Computed values

Task: estimate the hybrid DFT (HSE06) result for Al3LaO7Sr [Cmm2, No. 35].
Answer: theoretical minimum direct energy gap 6.27 eV

Q: What does DFT (r2SCAN) give for Na2CdGe2Se6 [Cc]?
A: The total magnetic moment per atom is 0.00 Bohr magnetons per atom.

Q: What does r2SCAN+U give for an α-O4Sr2V(001) slab [I4/mmm, No. 139]?
A: The adsorption energy of atomic hydrogen on a surface anion is -0.10 eV.

Q: What does DD-RSH-CAM with spin-orbit coupling give for CuGa5Se8 [P-42m]?
A: The theoretical lowest direct band-to-band transition energy minus band gap in DD-RSH-CAM is 0.03 eV.

Q: What does DFT (r2SCAN) give for a Ca2PPt8(010) slab [Amm2, No. 38]?
A: The γ_surf is 1.58 J/m².

Q: What does hybrid DFT (HSE06) give for Bi2Sn3Te6 [R-3m, No. 166]?
A: The theoretical minimum direct energy gap is 0.57 eV and the theoretical band gap with SOC is 0.00 eV.

Q: What does DFT (r2SCAN) give for Ca3Ga3N5 [P-1, No. 2]?
A: The crystal density is 4.37 g cm⁻³, the E_compound − E_competing phases is 37 meV per atom and the atomization energy per atom is 4.35 eV/atom.

Task: estimate the PBE0 result for Ba7GeO16 [P1, No. 1] (ISPIN = 1).
Answer: V/N 16.8 Å^3/atom

Q: What does DFT (r2SCAN) give for a CuNTi2(150) slab [Cmcm, No. 63]?
A: The electron work function is 3.58 eV.

Task: estimate the r2SCAN+rVV10 result for Pd4Cu5Al [P-1].
Answer: crystal density 9.92 g cm⁻³, E_compound − E_competing phases 32 meV per atom, atomization energy per atom 4.52 eV/atom and electronic density of states at the Fermi level N(E_F) 0.26 per eV per atom

Task: estimate the DFT (r2SCAN) result for the Se interstitial in GGG (GGG).
Answer: relaxation volume of one Se interstitial 28.3 Å³ and change in total cell magnetisation on addition of one selenium atom 0.00 μ_B

Q: What does the study of a defect (r2SCAN, against HSE06's band edges) give for the C interstitial in Sc2Se3 (scandium sesquiselenide) [Fddd, No. 70]?
A: The ΔE_f of the defect at midgap under optimal growth conditions for its formation is 4.57 eV and the interstitial formation energy at mid-gap (elemental reference) is 4.57 eV.

Task: estimate the r2SCAN+rVV10 result for BeSe4Zn3 [P-43m, No. 215].
Answer: elongation ratio of the Wulff shape 1, flatness of the Wulff polyhedron 1, proportion of the equilibrium particle surface occupied by the dominant facet type 100 %, weighted surface energy γ̄ (Wulff shape) 0.57 J/m², ΔE_f (5 nm particle) -0.740 eV/atom and sphericity of the equilibrium crystal shape 0.905

Q: What does r2SCAN+rVV10 give for BaCdFP [P4/nmm, No. 129]?
A: The shear elastic modulus is 31 GPa and the Young's modulus of elasticity is 79 GPa.

Q: What does DFT (r2SCAN) give for Cu2S2SeSn [Cc, No. 9]?
A: The theoretical electronic band gap is 0.00 eV.

Task: estimate the DFT (r2SCAN) result for CuGaSe3Zn [Cm, No. 8].
Answer: formation energy per atom -0.65 eV/atom

Q: What does DFT (r2SCAN) give for Co2VAl [Fm-3m]?
A: The crystal density is 6.96 g cm⁻³, the E_compound − E_competing phases is -82 meV per atom, the atomization energy per atom is 4.85 eV/atom and the electronic density of states at the Fermi level N(E_F) is 0.28 per eV per atom.

Q: What does DFT (r2SCAN) give for Cu12Ga3Ge [Pmm2]?
A: The shear elastic modulus is 51 GPa and the Young's modulus of elasticity is 137 GPa.

Task: estimate the DFT (r2SCAN) result for NiAsO4 [I41md].
Answer: total magnetic moment per atom 0.17 Bohr magnetons per atom

Q: What does r2SCAN+rVV10 give for As on Se's site in RbYSe2 [R-3m]?
A: The defect electron-phonon coupling strength (Huang-Rhys S) is 21.2 and the room-temperature linewidth of the acceptor emission band is 0.37 eV.

Q: What does r2SCAN+rVV10 give for a La4O4Sb3(101) slab [Amm2, No. 38]?
A: The γ_surf is 0.77 J/m².

Task: estimate the HSE06 with spin-orbit coupling where it matters, averaged at 300 K, over all directions result for orthorhombic BaCu2S2.
Answer: direction-averaged hole mass from HSE06 0.71 m_0

Q: What does r2SCAN+rVV10 give for NiCN2 (nickel cyanamide) [R-3m, No. 166]?
A: The total magnetic moment per atom is 0.00 Bohr magnetons per atom.

Task: estimate the DFT (r2SCAN) result for Co16GeSi15 [Fm-3m, No. 225].
Answer: formation energy per atom -0.29 eV/atom